When the (100) surface of Ba2MnB2O6 in No. 12 (film thickness 12.5 Å) is calculated with DFT (PBEsol) (remark: not the ground state), the E_vac − E_CBM is 0.95 eV.

We ran DFT-LDA on the (100) surface of AgGaO2 in No. 33 (film thickness 5.5 Å) and found that its E_vac − E_CBM is 5.39 eV.

When a freestanding sheet of Hf2ZrSnS8 in No. 12 (2 monolayers) is calculated with BEEF-vdW, the E_vac − E_CBM is 5.81 eV.

When the (100) surface of BaAg2SiS2Te2 in No. 5 (film thickness 14.2 Å) is calculated with HSE12s (remark: doubtful: the cells may differ in a second way, such as a distortion that only some of them made, so their differences needn't come from the stated change), the E_vac − E_CBM is 3.70 eV.